Calculations on rhombohedral Au2Cr3V3 (R32, #155) (superlattice with a 1 + 1 repeat) with SevenNet-0 (machine-learned potential) yield an enthalpy of formation of 0.08 eV atom⁻¹. Calculations on rhombohedral ordered LuSb0.5As0.5 (R-3m, #166) with PET-MAD-S 1.6 (machine-learned potential) yield an enthalpy of formation of -1.46 eV atom⁻¹. With MS0, we obtain for tetragonal Ag2AlCo4Sn (P4/mmm, #123) (superlattice with a 1 + 1 repeat) (remark: doubtful: it includes the strain energy of another functional's geometry) an enthalpy of formation of 0.02 eV atom⁻¹. Calculations on rhombohedral PY5 (R-3m, #166) with DFT (PBEsol) yield an enthalpy of formation of -0.48 eV atom⁻¹. Calculations on orthorhombic ordered CoNiSn0.5Si0.5 (Pmc21, #26) (superlattice with a 1 + 1 repeat) with DFT (PBEsol) yield an enthalpy of formation of -0.27 eV atom⁻¹. Calculations on rhombohedral V3WZr2 (R-3m, #166) with HSE06 hybrid DFT yield an enthalpy of formation of 0.01 eV atom⁻¹. Calculations on cubic AlNiRu2 (Fm-3m, #225) with RPA@PBEsol (remark: doubtful: it includes the strain energy of another functional's geometry) yield an enthalpy of formation of -0.15 eV atom⁻¹. With HSE06 hybrid DFT, we obtain for orthorhombic SnZr (Cmcm, #63) (remark: doubtful: it includes the strain energy of another functional's geometry) an enthalpy of formation of -0.53 eV atom⁻¹.